Crystal, Space group, System, Method, Remark, Work function Φ [eV]
Pd₂Te₃, P3̄m1, "(101̄0)-oriented surface, 10.6 Å thick film", r2SCAN, -, 4.83
Mo2GaC MAX phase, P63/mmc, "(10-10) surface, 10.5 Å film", HISS, -, 3.94
AlZnPdRh, P4mm, "(1 1 0)-oriented surface, 8.5 Å thick film", LDA, -, 5.10
Al₃RhRu₂, P4/mmm, "(1 1 0)-oriented surface, 4.2 Å thick film", WC, -, 4.71
Ru2Ni2Cu3, R3m, "(11-20) surface, 6.4 Å film", r2SCAN, doubtful, 4.44
IrLa₂, P3̄m1, "(101̄0)-oriented surface, 3.6 Å thick film", vdW-DF, -, 2.02
B2 AlOs, -, "(1 1 0)-oriented surface, 12.7 Å thick film", HSEsol, -, 5.00
NiCoRu, C2/m, "(1 0 0)-oriented surface, 10.5 Å thick film", PBEsol, -, 4.74
IrRuCaSi₂, I4̄m2, "(1 0 0)-oriented surface, 4.1 Å thick film", PBEsol, -, 4.29
Sn₆PtSr₂, P3̄m1, "(0001)-oriented surface, 18.0 Å thick film", r2SCAN, "doubtful: the cells may differ in a second way, such as a distortion that only some of them made, so their differences needn't come from the stated change", 4.51
CdMgTe₂, C2/m, "(0 1 0)-oriented surface, 10.5 Å thick film", MS-B86bl, -, 4.66
Rh₂TaHf₃, P4/mmm, "(1 1 0)-oriented surface, 6.9 Å thick film", r2SCAN+SOC, -, 4.16
WRu2Zn, Fm-3m, "(110) surface, 4.3 Å film", BLYP, -, 4.16
BaRh2GeP, -, "(100) film, about 8 Å thick", GAM, -, 3.67
AlPt₂, -, "(100) thin film, approx. thickness 11 Å, Ir instead of the outermost Pt", HISS, -, 4.69
NpAsTe, P4/nmm, "(1 0 0)-oriented surface, 4.1 Å thick film", LDA+SOC, -, 4.82